DFT results

monoclinic Bi3InTe4 (Pm, no. 6) by r2SCAN+rVV10 => PDOS(EF) of bismuth 6s orbitals per eV per atom of Bi 0.013, PDOS(EF) of bismuth 6p orbitals per eV per atom of Bi 0.12, PDOS(EF) of indium 5s orbitals per eV per atom of In 0.22, PDOS(EF) of indium 5p orbitals per eV per atom of In 0.046, PDOS(EF) of tellurium 5s orbitals per eV per atom of Te 0.007, PDOS(EF) of tellurium 5p orbitals per eV per atom of Te 0.11
rhombohedral Ba4N8PuTh3 (R-3m, no. 166) by r2SCAN meta-GGA => PDOS(EF) of barium 5d orbitals per eV per atom of Ba 0.013, PDOS(EF) of thorium 6d orbitals per eV per atom of Th 0.005, PDOS(EF) of thorium 5f orbitals per eV per atom of Th 0.002, PDOS(EF) of plutonium 6d orbitals per eV per atom of Pu 0.004, PDOS(EF) of plutonium 5f orbitals per eV per atom of Pu 0.025, PDOS(EF) of nitrogen 2p orbitals per eV per atom of N 0.007
MgScHfS4 (Imma) by r2SCAN meta-GGA => PDOS(EF) of scandium 3d orbitals per eV per atom of Sc 0.79, PDOS(EF) of hafnium 5d orbitals per eV per atom of Hf 1.24, PDOS(EF) of sulfur 3p orbitals per eV per atom of S 0.068
rhombohedral AuO12Sc6 (R-3, no. 148) by r2SCAN meta-GGA => PDOS(EF) of gold 5d orbitals per eV per atom of Au 0.16, PDOS(EF) of scandium 3d orbitals per eV per atom of Sc 0.047, PDOS(EF) of oxygen 2p orbitals per eV per atom of O 0.56